Calculated properties

CaIn₂Si₂ (space group P4mm, tetragonal), Pb_{In} defect (site 1 of 2), doped with 25% lead by PBEsol => DOS within ~0.4 eV of EF 0.218 states/eV per atom
ordered Hf₀.₅Ti₀.₅SeTe (space group P3m1, trigonal) by PBE+D3(BJ) (remark: doubtful) => DOS within ~0.4 eV of EF 0.343 states/eV per atom
body-centered cubic niobium by r2SCAN => DOS within ~0.4 eV of EF 1.336 states/eV per atom
SnAu₂Ag₄In₅ (space group Cm, monoclinic) by PBE => DOS within ~0.4 eV of EF 0.323 states/eV per atom
Ge6SnC (space group Cm) by LAK => DOS within ~0.4 eV of EF 0.044 states/eV per atom
HfTi₂N₃ (space group P3̄m1, trigonal), V_{Hf}× defect, 24-atom supercell by PBEsol => DOS within ~0.4 eV of EF 0.343 states/eV per atom
Fe₂PtNi (space group Cmmm, orthorhombic), V_{Ni}× defect, 32-atom supercell by r2SCAN => DOS within ~0.4 eV of EF 0.626 states/eV per atom, spin polarisation of the electronic states near the Fermi level -56.24 %, net μ_spin per cell 56.02 Bohr magnetons, largest local magnetic moment (spin contribution) 3.166 Bohr magnetons
TiPt3SSe7 (space group Pm), neutral Se vacancy (site 1 of 7), 24-atom cell by PBE+D3(BJ) => DOS within ~0.4 eV of EF 0.300 states/eV per atom
γ-pentatantalum trisilicide, Sc_{Ta} defect (8-fold site), site fraction 1/20 by PBEsol => DOS within ~0.4 eV of EF 0.663 states/eV per atom
ordered Sn₀.₂₅Si₁.₂₅Ge₀.₅C (space group P3m1, trigonal), P_{Ge} defect (3-fold site), doped with 12.5% phosphorus by r2SCAN => DOS within ~0.4 eV of EF 0.172 states/eV per atom
ordered HfTa₁.₅Nb₀.₅C₃ (space group Pm, monoclinic) by PBEsol => DOS within ~0.4 eV of EF 0.284 states/eV per atom
B2 IrAl, V_{Ir}× defect, 32-atom supercell by rev-vdW-DF2 (remark: doubtful) => DOS within ~0.4 eV of EF 0.198 states/eV per atom
Li2Fe2PAs (space group P4mm), Co substituting for Fe, 1 in 8 by PBEsol => DOS within ~0.4 eV of EF 0.459 states/eV per atom, spin polarisation of the electronic states near the Fermi level -8.52 %, net μ_spin per cell 0.719 Bohr magnetons, largest local magnetic moment (spin contribution) 0.307 Bohr magnetons
Zr₆CoAl₂ (space group P6̄2m, hexagonal) by PBE => DOS within ~0.4 eV of EF 1.036 states/eV per atom
ordered Hf₀.₅Ti₀.₅NbSi₂ (space group R3m, rhombohedral) by r2SCAN => DOS within ~0.4 eV of EF 0.510 states/eV per atom
Mo₃C₂P (space group R32, rhombohedral), V_{Mo}× defect, 24-atom supercell by PBEsol => DOS within ~0.4 eV of EF 0.400 states/eV per atom
Hf₂Ge (space group I4/mcm, tetragonal) by PBEsol => DOS within ~0.4 eV of EF 0.431 states/eV per atom
Ti5CN4 (space group C2/m) by r2SCAN => DOS within ~0.4 eV of EF 0.362 states/eV per atom
NbSeTe (space group P-6m2), neutral Nb vacancy (next to 6 Te), 24-atom cell by PBE => DOS within ~0.4 eV of EF 0.618 states/eV per atom
ScTaC₂ (space group R3̄m, rhombohedral) by PBE => DOS within ~0.4 eV of EF 0.161 states/eV per atom
Si₇C (space group P4̄3m, cubic), N_{Si} defect (next to 1 C), site fraction 1/28 by PBEsol => DOS within ~0.4 eV of EF 0.143 states/eV per atom
bcc gold by r2SCAN => DOS within ~0.4 eV of EF 0.271 states/eV per atom
ordered Ta₀.₅Nb₀.₅ (space group P4/nmm, tetragonal), Hf_{Ta} defect (next to 4 Nb and 4 Ta), doped with 6.25% hafnium by PBE => DOS within ~0.4 eV of EF 1.376 states/eV per atom
orthorhombic nickel germanide (space group Pnma, orthorhombic), As_{Ge} defect, site fraction 1/16 by LDA => DOS within ~0.4 eV of EF 0.370 states/eV per atom
PdNiSi (space group P31m, trigonal), Sn_{Si} defect (next to 3 Ni and 6 Pd), site fraction 1/9 by optB88-vdW => DOS within ~0.4 eV of EF 0.235 states/eV per atom
ZrCuSi2 (space group P4/nmm), In substituting for Si (4-fold site), 1 in 16 by PBEsol => DOS within ~0.4 eV of EF 0.388 states/eV per atom
GdPd₂P₂ (space group I4/mmm, tetragonal), Ni_{Pd} defect, site fraction 1/10 by PBE => DOS within ~0.4 eV of EF 0.536 states/eV per atom, spin polarisation of the electronic states near the Fermi level -38.34 %, net μ_spin per cell 34.43 Bohr magnetons, largest local magnetic moment (spin contribution) 6.891 Bohr magnetons
LiFeP (space group P4/nmm, tetragonal), Cl_{P} defect, site fraction 1/8 by rev-vdW-DF2 => DOS within ~0.4 eV of EF 0.420 states/eV per atom
Ag3Au3Sn2 (space group P-6m2), Bi substituting for Sn (site 2 of 2), 1 in 6 by PBEsol => DOS within ~0.4 eV of EF 0.279 states/eV per atom
Ti₃Se₄ (space group P6₃/m, hexagonal), V_{Se}× defect (6-fold site), 28-atom supercell by PBEsol => DOS within ~0.4 eV of EF 0.665 states/eV per atom
ordered Hf₀.₂₅Ti₁.₇₅N (space group Amm2, orthorhombic) by r2SCAN => DOS within ~0.4 eV of EF 0.463 states/eV per atom
SrLaCuO4 (space group I4mm), N substituting for O (next to 1 Cu and 1 La), 25% N by MS2 => DOS within ~0.4 eV of EF 0.350 states/eV per atom